Calculations on MgMn3STe3 (space group C2) with r2SCAN meta-GGA yield a net magnetization of 0.00 μB/atom. With DFT (PBEsol), we obtain for silver hexathiohypodiphosphate (Ag2PS3) (space group Imm2) (on the lattice of Ag2AsS3) an average nearest-neighbor distance of 2.288 angstrom and an average P-site bond length (4 nearest neighbors) of 2.231 angstrom. With PET-MAD-S 1.6 (machine-learned potential), we obtain for Li3TaS4 (space group P-43m) a formation energy per atom of -1.36 eV per atom. Calculations on Sc2AuIn (space group P4/mmm) (at 0.5 GPa) with HISS (remark: doubtful) yield a mean carrier speed at the Fermi energy of 6.900 10⁵ m/s. Calculations on CaMg2CdO4 (space group Cmmm) with AFQMC yield an E_coh per atom of 4.626 eV per atom. With PET-OMat-S (machine-learned potential), we obtain for In4BAs4Sb (space group R3m) an isotropic shear modulus μ (Hill approximation) of 15.13 GPa, a VRH-averaged elastic modulus E of 41.13 GPa, a c11 of 60.31 GPa, a c12 of 44.45 GPa, a c13 of 32.85 GPa and a c33 of 103.4 GPa. With r2SCAN meta-GGA, we obtain for K2ScInO4 (space group P2/m) (on the lattice of K2TlInO4) (remark: without LO-TO splitting) a top zone-centre optical mode of 489 cm⁻¹. Calculations on Hf2TaN3 (space group C2/m) with r2SCAN meta-GGA yield an average volume per atom of 11.3 Å³ per atom. With CAM-B3LYP, we obtain for ordered Ga0.6Al0.4Sb (space group C2) an average volume per atom of 29.0 Å³ per atom. With HSE06 hybrid DFT, we obtain for ordered Cd0.5Mg0.5Te (space group P4/mmm) a density of states N(E) averaged over approximately EF ± 0.2 eV of 0.227 states/eV per atom and a mean carrier speed at the Fermi energy of 3.613 10⁵ m/s. Calculations on In4BAs5 (space group Imm2) with SevenNet-l3i5 (machine-learned potential) yield a minimum optical phonon frequency ω_min at the Γ point (imaginary modes negative) of 44.06 cm⁻¹. With DFT (PBEsol), we obtain for Zr2AlN3 (space group Immm) an average volume per atom of 10.8 Å³ per atom. Calculations on ordered Cd0.5Hg0.5Se0.5Te0.5 (space group Pm) (-1.6% uniaxial strain along [001]) with r2SCAN meta-GGA yield a lattice constant a of 6.409 angstrom, a lattice parameter b of 4.511 angstrom, a c lattice constant of 8.868 angstrom, a calculated density of 6.730 g/cc, an average nearest-neighbor distance of 2.714 angstrom and a shortest center-to-vertex distance in the Se coordination polyhedron of 2.668 angstrom. With r2SCAN+rVV10, we obtain for TlScF6 (space group R-3) a calculated energy gap of 4.61 eV. With PBEsol+DMFT, we obtain for YCo3B2 (space group P6/mmm) (at 20 GPa) a highest long-lived on-site d-electron moment in the paramagnetic (PM) phase of 0.107 μB, a largest unscreened (instantaneous) d-shell local moment of 1.396 μB and a mass enhancement factor of 1.281. Calculations on bismuth oxyselenide (Bi2O2Se) (space group I4/mmm) (-3% biaxial strain in the (110) plane) with WC yield a calculated energy gap of 0.28 eV.